an O vacancy near the interface of amorphous Al2O3 on amorphous SiO2 (4.7 Å into the amorphous SiO2 from interface 1, at a site bonded to 2 Si) was studied in r2SCAN (remark: one site in one model; a metastable level in HSE06; the carrier is trapped on other atoms nearby; its rebonding leaves an atom further out short of a bond; the same calculation in HSE06 missed its lab check), where its transition level above valence band of amorphous Al2O3 (+2/+1) equals 2.31 eV and its transition level above valence band of amorphous Al2O3 (+1/0) equals 0.55 eV.